First-principles data

We ran hybrid DFT (HSE06) on a neutral silicon-site vacancy (VSi) (site 7 of 7) in triclinic Ge3 Si7 Sn4 [P1, No. 1] (28-site supercell) and found that its calculated occupied-unoccupied gap is 0.000 eV.